When Bi3Ni3Ti2 (P-1, triclinic) is calculated with r²SCAN+rVV10, the cell volume per atom is 19.8 Å^3/atom.
When BaP2Ti (P4/nmm, tetragonal) is calculated with r²SCAN, the cell volume per atom is 25.6 Å^3/atom.
We ran r²SCAN+rVV10 on ordered Mg0.5Zn0.5S (I-42d, tetragonal) and found that its cell volume per atom is 20.9 Å^3/atom.
When NiO5RhSc (P-1, triclinic) is calculated with r²SCAN+U, the cell volume per atom is 10.9 Å^3/atom.
When Li2IrTeSe5 (P212121) is calculated with r²SCAN, the cell volume per atom is 21.2 Å^3/atom.
We ran r²SCAN+rVV10 on GeMoS4Ti (P321, trigonal) and found that its cell volume per atom is 19.6 Å^3/atom.
When Fe2GeW4 (I4/mmm, tetragonal) (no spin) is calculated with r²SCAN, the cell volume per atom is 14.1 Å^3/atom.
We ran r²SCAN+rVV10 on NbPd2Se5Y (Pmm2, orthorhombic) and found that its cell volume per atom is 22.3 Å^3/atom.